Within r²SCAN, a (100)-oriented surface of gamma-Cu₃Sn (Fm3̄m) (terminated by half a plane of Cu, with CuSn beneath) is found to have a mean of the two principal surface stresses (tension positive) of 1.7 N/m. Within r²SCAN, the (010) surface of LaPt (Cmcm) (ending in Pt over La) is found to have a mean of the two principal surface stresses (tension positive) of 1.2 N/m. Within r²SCAN, a (0001)-oriented surface of S₃Ti₂ (R3̄) (terminated by half a plane of Ti, with 3 S beneath) is found to have a mean of the two principal surface stresses (tension positive) of -0.7 N/m. A (211)-oriented surface of BC8 Si (terminated by half a plane of Si, with Si beneath) was studied in r²SCAN, where its mean of the two principal surface stresses (tension positive) equals 1.5 N/m. Within r²SCAN, a (0001)-oriented surface of Sn₃Ti₅ (P6₃/mcm) (terminated by half a plane of Ti, with Ti₃Sn₃ beneath) is found to have a mean of the two principal surface stresses (tension positive) of 1.7 N/m. Within r²SCAN, a (001)-oriented surface of O₆Sc₄Sr (Cmcm) (terminated by half a plane of SrO, with O beneath) is found to have a mean of the two principal surface stresses (tension positive) of 0.5 N/m. A (001)-oriented surface of chalcostibite CuS₂Sb (CuS-terminated, with S beneath) was studied in r²SCAN+rVV10, where its mean of the two principal surface stresses (tension positive) equals -0.5 N/m. Within r²SCAN+rVV10, a (100)-oriented surface of ordered Hg₀.₅Zn₀.₅Te (P4̄m2) (terminated by half a plane of ZnTe, with HgTe beneath) is found to have a mean of the two principal surface stresses (tension positive) of 0.2 N/m. Within r²SCAN, the (001) surface of Y5Ni2Bi (I4/mcm) (ending in half a plane of Bi over 2 Y) is found to have a mean of the two principal surface stresses (tension positive) of 0.3 N/m. A (101̄0)-oriented surface of CuLaMg₄ (P6̄2m) (Mg-terminated, with La beneath) was studied in r²SCAN, where its mean of the two principal surface stresses (tension positive) equals 0.7 N/m. Within r²SCAN, a (001)-oriented surface of Ca₃O₈V₂ (C2/m) (Ca-terminated, with 3 O beneath) is found to have a mean of the two principal surface stresses (tension positive) of -0.5 N/m. A (110)-oriented surface of Hf₄N (Pm3̄m) (terminated by half a plane of Hf, with Hf₂N beneath) was studied in r²SCAN, where its mean of the two principal surface stresses (tension positive) equals 1.3 N/m. A (100)-oriented surface of AuInZr (F4̄3m) (terminated by half a plane of Au, with ZrIn beneath) was studied in r²SCAN, where its mean of the two principal surface stresses (tension positive) equals 1.2 N/m. A (010)-oriented surface of Ba₂S₄Sn (Ama2) (terminated by half a plane of Ba, with S beneath) was studied in r²SCAN+rVV10, where its mean of the two principal surface stresses (tension positive) equals 0.1 N/m. A (101)-oriented surface of Cu₂NiZn₅ (I4/mmm) (terminated by half a plane of Zn, with Zn and Cu beneath) was studied in r²SCAN, where its mean of the two principal surface stresses (tension positive) equals 1.4 N/m. Within r²SCAN, the (101) surface of NdRh2P2 (P4/nmm) (ending in half a plane of Nd over RhP) is found to have a mean of the two principal surface stresses (tension positive) of 1.9 N/m.